DFT results

Within r²SCAN, ordered In₀.₄Ga₀.₂Al₀.₄P₀.₂As₀.₈ (Cm, No. 8) (remark: doubtful: it includes the strain energy of another functional's geometry) is found to have an energy of mixing ΔE_mix (reference states: In₃Al₂PAs₄ and Ga₃Al₂PAs₄, both in space group Cm) of 8.871 meV per atom.